DFT results

| formula | system | theory | result |
|---|---|---|---|
| gaseous PMe3⁺ | doublet, cation of: trimethylphosphine | ωB97X-D3(BJ) | charge on the P atom from Hirshfeld population analysis (HPA) 0.48 e; net Hirshfeld charge of each methyl (CH3) ligand 0.17 e; net Hirshfeld spin population at the P site 0.72; Hirshfeld fragment spin population per methyl ligand 0.09 |
| gaseous PH2(OMe) | name: methoxyphosphine | ωB97X-D3(BJ) | charge on the P atom from Hirshfeld population analysis (HPA) 0.14 e; Hirshfeld charge on each terminal H atom bonded to the central P -0.02 e; Hirshfeld (stockholder) charge of coordinated methoxide -0.11 e |
| gaseous PF4⁻ | singlet, anion of: phosphorus tetrafluoride | ωB97X-D3(BJ) | charge on the P atom from Hirshfeld population analysis (HPA) 0.12 e; minimum Hirshfeld atomic charge q(F) -0.34 e; most positive Hirshfeld charge on a single F atom -0.22 e |
| gaseous PO(OMe)⁺ | doublet, cation of: methoxooxophosphorus | ωB97X-D3(BJ) | charge on the P atom from Hirshfeld population analysis (HPA) 0.82 e; Hirshfeld charge on the terminal O atom bonded to the central P -0.12 e; Hirshfeld (stockholder) charge of coordinated methoxide 0.30 e; net Hirshfeld spin population at the P site 0.51; Hirshfeld spin density on the terminal O of the central P atom 0.31; Hirshfeld α − β electron population of the CH3O fragment 0.18 |
| gaseous PHBr | name: bromohydridophosphorus | ωB97X-D3(BJ) | charge on the P atom from Hirshfeld population analysis (HPA) 0.08 e; charge on the H atom from Hirshfeld population analysis (HPA) -0.01 e; charge on the Br atom from Hirshfeld population analysis (HPA) -0.07 e; net Hirshfeld spin population at the P site 0.83; net Hirshfeld spin population at the H site 0.03; net Hirshfeld spin population at the Br site 0.14 |
| gaseous PI⁻ | doublet, anion of: phosphorus monoiodide | ωB97X-D3(BJ) | charge on the P atom from Hirshfeld population analysis (HPA) -0.63 e; charge on the I atom from Hirshfeld population analysis (HPA) -0.37 e; net Hirshfeld spin population at the P site 0.90; net Hirshfeld spin population at the I site 0.10 |
| gaseous PBr | name: phosphorus monobromide | ωB97X-D3(BJ) | charge on the P atom from Hirshfeld population analysis (HPA) 0.05 e; charge on the Br atom from Hirshfeld population analysis (HPA) -0.05 e; net Hirshfeld spin population at the P site 1.72; net Hirshfeld spin population at the Br site 0.28 |
| gaseous PO | name: phosphorus monoxide | ωB97X-D3(BJ) | charge on the P atom from Hirshfeld population analysis (HPA) 0.29 e; charge on the O atom from Hirshfeld population analysis (HPA) -0.29 e; net Hirshfeld spin population at the P site 0.78; net Hirshfeld spin population at the O site 0.22 |
| gaseous PH2Et⁺ | doublet, cation of: ethylphosphine | ωB97X-D3(BJ) | charge on the P atom from Hirshfeld population analysis (HPA) 0.53 e; Hirshfeld charge on each terminal H atom bonded to the central P 0.09 e; ethyl group Hirshfeld charge q(Et) 0.28 e; net Hirshfeld spin population at the P site 0.79; Hirshfeld spin population on each terminal H atom bonded to the central P 0.04; spin population (Hirshfeld) of the ethyl fragment 0.14 |
| gaseous PO2F⁻ | doublet, anion of: fluorodioxophosphorus | ωB97X-D3(BJ) | charge on the P atom from Hirshfeld population analysis (HPA) 0.20 e; Hirshfeld charge on each O atom -0.49 e; charge on the F atom from Hirshfeld population analysis (HPA) -0.23 e; net Hirshfeld spin population at the P site 0.59; integrated spin density on each O atom (Hirshfeld partitioning) 0.17; net Hirshfeld spin population at the F site 0.08 |
| gaseous PF2⁺ | singlet, cation of: phosphorus difluoride | ωB97X-D3(BJ) | charge on the P atom from Hirshfeld population analysis (HPA) 0.94 e; Hirshfeld charge on each F atom 0.03 e |
| gaseous PCl2(SMe) | name: dichloro(methanethiolato)phosphine | ωB97X-D3(BJ) | charge on the P atom from Hirshfeld population analysis (HPA) 0.18 e; Hirshfeld charge on each Cl atom -0.09 e; Hirshfeld charge on the methanethiolato ligand 0.00 e |
| gaseous PEt⁺ | doublet, cation of: ethylphosphorus | ωB97X-D3(BJ) | charge on the P atom from Hirshfeld population analysis (HPA) 0.51 e; ethyl group Hirshfeld charge q(Et) 0.49 e; net Hirshfeld spin population at the P site 0.86; spin population (Hirshfeld) of the ethyl fragment 0.14 |
| gaseous P(NH2)3 | name: triaminophosphine | ωB97X-D3(BJ) | charge on the P atom from Hirshfeld population analysis (HPA) 0.18 e; net charge of each amido ligand from Hirshfeld population analysis -0.06 e |
| gaseous PEt | name: ethylphosphorus | ωB97X-D3(BJ) | charge on the P atom from Hirshfeld population analysis (HPA) 0.03 e; ethyl group Hirshfeld charge q(Et) -0.03 e; net Hirshfeld spin population at the P site 1.79; spin population (Hirshfeld) of the ethyl fragment 0.21 |
| gaseous PMe2 | name: dimethylphosphorus | ωB97X-D3(BJ) | charge on the P atom from Hirshfeld population analysis (HPA) 0.07 e; net Hirshfeld charge of each methyl (CH3) ligand -0.03 e; net Hirshfeld spin population at the P site 0.82; Hirshfeld fragment spin population per methyl ligand 0.09 |
| gaseous PH2(NEt2) | name: (diethylamino)phosphine | ωB97X-D3(BJ) | charge on the P atom from Hirshfeld population analysis (HPA) 0.09 e; lowest Hirshfeld charge on a terminal H atom bonded to the central P -0.03 e; highest Hirshfeld (stockholder) charge on a single-atom hydrogen ligand of the phosphorus center -0.01 e; net Hirshfeld charge on the diethylamide ligand -0.04 e |
| gaseous PO2⁻ | singlet, anion of: phosphorus dioxide | ωB97X-D3(BJ) | charge on the P atom from Hirshfeld population analysis (HPA) 0.01 e; Hirshfeld charge on each O atom -0.51 e |
| gaseous PFBr⁻ | singlet, anion of: bromofluorophosphorus | ωB97X-D3(BJ) | charge on the P atom from Hirshfeld population analysis (HPA) -0.39 e; charge on the F atom from Hirshfeld population analysis (HPA) -0.26 e; charge on the Br atom from Hirshfeld population analysis (HPA) -0.36 e |
| gaseous PBr3⁻ | doublet, anion of: phosphorus tribromide | ωB97X-D3(BJ) | charge on the P atom from Hirshfeld population analysis (HPA) 0.04 e; minimum Hirshfeld atomic charge q(Br) -0.43 e; most positive Hirshfeld charge on a single Br atom -0.17 e; net Hirshfeld spin population at the P site 0.72; integrated spin density on each Br atom (Hirshfeld partitioning) 0.09 |
| gaseous PClBr2 | name: dibromochlorophosphine | ωB97X-D3(BJ) | charge on the P atom from Hirshfeld population analysis (HPA) 0.20 e; charge on the Cl atom from Hirshfeld population analysis (HPA) -0.07 e; Hirshfeld charge on each Br atom -0.06 e |
| gaseous PO2(OH)⁺ | doublet, cation of: hydroxodioxophosphorus | ωB97X-D3(BJ) | charge on the P atom from Hirshfeld population analysis (HPA) 0.86 e; lowest Hirshfeld charge on a terminal O atom bonded to the central P -0.16 e; highest Hirshfeld (stockholder) charge on a single-atom oxygen ligand of the phosphorus center 0.08 e; Hirshfeld charge on the OH ligand 0.21 e; net Hirshfeld spin population at the P site 0.03; minimum Hirshfeld Nα − Nβ for one terminal O on the central P 0.11 |
| gaseous PCl2(NHtBu)⁻ | doublet, in loosely held pieces, anion of: (tert-butylamino)dichlorophosphine | ωB97X-D3(BJ) | charge on the P atom from Hirshfeld population analysis (HPA) 0.11 e; minimum Hirshfeld atomic charge q(Cl) -0.69 e; most positive Hirshfeld charge on a single Cl atom -0.22 e; net Hirshfeld spin population at the P site 0.73; minimum Hirshfeld spin population on any Cl atom 0.01; highest chlorine atomic spin population (Hirshfeld) 0.10 |
| gaseous P(O)H2 | name: dihydridooxophosphorus | ωB97X-D3(BJ) | charge on the P atom from Hirshfeld population analysis (HPA) 0.31 e; charge on the O atom from Hirshfeld population analysis (HPA) -0.34 e; Hirshfeld charge on each H atom 0.02 e; net Hirshfeld spin population at the P site 0.55; net Hirshfeld spin population at the O site 0.33; integrated spin density on each H atom (Hirshfeld partitioning) 0.06 |
| gaseous PH(iPr)⁻ | singlet, anion of: hydrido(isopropyl)phosphorus | ωB97X-D3(BJ) | charge on the P atom from Hirshfeld population analysis (HPA) -0.55 e; Hirshfeld charge on the terminal H atom bonded to the central P -0.08 e; q_Hirshfeld(iPr) -0.37 e |
| gaseous PH2(NHMe)⁺ | doublet, cation of: (methylamino)phosphine | ωB97X-D3(BJ) | charge on the P atom from Hirshfeld population analysis (HPA) 0.46 e; Hirshfeld charge on each terminal H atom bonded to the central P 0.08 e; Hirshfeld charge on the methylamido ligand 0.37 e; net Hirshfeld spin population at the P site 0.47; Hirshfeld spin population on each terminal H atom bonded to the central P 0.05; Hirshfeld spin population on the methylamido ligand 0.42 |
| gaseous PH(OH)⁺ | singlet, cation of: hydrido(hydroxo)phosphorus | ωB97X-D3(BJ) | charge on the P atom from Hirshfeld population analysis (HPA) 0.74 e; Hirshfeld charge on the terminal H atom bonded to the central P 0.08 e; Hirshfeld charge on the OH ligand 0.18 e |
| gaseous PCl2(NHMe)⁻ | doublet, in loosely held pieces, anion of: dichloro(methylamino)phosphine | ωB97X-D3(BJ) | charge on the P atom from Hirshfeld population analysis (HPA) 0.07 e; minimum Hirshfeld atomic charge q(Cl) -0.73 e; most positive Hirshfeld charge on a single Cl atom -0.22 e; net Hirshfeld spin population at the P site 0.69; minimum Hirshfeld spin population on any Cl atom 0.00; highest chlorine atomic spin population (Hirshfeld) 0.10 |
| gaseous PI⁺ | doublet, cation of: phosphorus monoiodide | ωB97X-D3(BJ) | charge on the P atom from Hirshfeld population analysis (HPA) 0.51 e; charge on the I atom from Hirshfeld population analysis (HPA) 0.49 e; net Hirshfeld spin population at the P site 0.82; net Hirshfeld spin population at the I site 0.18 |
| gaseous POCl2⁺ | singlet, cation of: dichlorooxophosphorus | ωB97X-D3(BJ) | charge on the P atom from Hirshfeld population analysis (HPA) 0.66 e; charge on the O atom from Hirshfeld population analysis (HPA) -0.18 e; Hirshfeld charge on each Cl atom 0.26 e |
| gaseous P(OH)3⁻ | doublet, in loosely held pieces, anion of: trihydroxyphosphine | ωB97X-D3(BJ) | charge on the P atom from Hirshfeld population analysis (HPA) -0.15 e; net Hirshfeld spin population at the P site 0.73 |
| gaseous PH2(NHMe) | name: (methylamino)phosphine | ωB97X-D3(BJ) | charge on the P atom from Hirshfeld population analysis (HPA) 0.09 e; lowest Hirshfeld charge on a terminal H atom bonded to the central P -0.03 e; highest Hirshfeld (stockholder) charge on a single-atom hydrogen ligand of the phosphorus center -0.01 e; Hirshfeld charge on the methylamido ligand -0.05 e |